Simulation summary

In3AlAs4 (P-43m), Li on In's site, an ordered alloy
functional: DD-RSH-CAM
d_min(Li–As), q = 0: 2.45 Å
off-center distance of the Li dopant, charge state 0: 0.13 Å